Simulation summary

r2SCAN predicts that MgMoO4 (space group P4/nbm) has a direction-averaged hole mass mh (harmonic mean) of 2.537 m_0. r2SCAN predicts that a HfWN(11-20) slab (space group P3m1) (4.7 Å thick film) has an E_vac − EF of 3.1 eV. PBEsol gives the (11-20) surface of Co4PdNi (space group P3m1) (5.1 Å film) a surface energy σ of 2.5 J m⁻². HISS predicts that MoRh2Co (space group I4/mmm) has a N(E) within ~0.2 eV of EF of 0.333 states/eV per atom, a near-EF spin polarization of -21.77 % and a maximum local spin moment of 2.481 μ_B. PBEsol gives IrFe6Ru2 (space group Immm) (remark: doubtful) a N(E) within ~0.4 eV of EF of 1.296 states/eV per atom, a near-EF spin polarization of -10.93 %, a maximum local spin moment of 1.618 μ_B and a formation energy referenced to the I4/mmm phases of IrRu8 and IrFe8 of 18.71 meV/atom. PBEsol gives CdGePAs (space group I212121) a calculated energy band gap of 0.3 eV. r2SCAN+D3(BJ)-ATM gives La2Rh3ZnGe4 (space group P-4m2) a N(E) within ~0.4 eV of EF of 0.584 states/eV per atom. r2SCAN+rVV10 gives a RuCo6(10-11) slab (space group R-3) (12.4 Å thick film) a magnetization M of 1.8 μB/atom. r2SCAN gives neutral antisite Fe on the Ga sublattice (Fe(Ga)) (next to 4 Fe, 9 Ga and 1 Sc) in ScFe5Ga7 (space group Imm2) (26-site supercell) an average outward displacement of the defect's nearest neighbors of -0.038 Å and a maximum host-atom displacement Δr_max of 0.090 Å. r2SCAN+D3(BJ) gives a neutral I vacancy (site 1 of 3) in Sc2I3 (space group C2/m) (30-atom cell) an average outward displacement of the defect's nearest neighbors of 0.013 Å and a maximum host-atom displacement Δr_max of 0.211 Å. HSE06 predicts that a Ti atom occupying a Zr lattice site (Ti(Zr)) in Zr2MoB6 (space group P6/mmm) (sublattice concentration 1/12) (remark: doubtful: the cells may be in different spin or electronic states, so their differences needn't come from the stated change) has a total spin magnetic moment of the cell of 4.407 μ_B. r2SCAN+D4 gives neutral antisite S on the Th sublattice (S(Th)) in Cs2BaThS4 (space group P2/m) (32-site supercell) a calculated max. energy gap near EF of 1.028 eV and a calculated electronic gap between occupied and empty levels of 1.028 eV. LDA gives a CoNiCu3Al5(110) slab (space group P4mm) (8.2 Å thick film) a magnetization M of 0.0 μB/atom. BEEF-vdW predicts that Ti6V6Mn2Cu (space group Fmmm) has a N(E) within ~0.4 eV of EF of 1.272 states/eV per atom. LDA gives a freestanding sheet of ZrMoTe4 (space group Cm) (1L nanosheet) an E_vac − EF of 5.4 eV. HSE06 predicts that CeZn2Al2 (space group I4/mmm) has a N(E) within ~0.2 eV of EF of 0.232 states/eV per atom, a near-EF spin polarization of -2.57 % and a maximum local spin moment of 0.984 μ_B.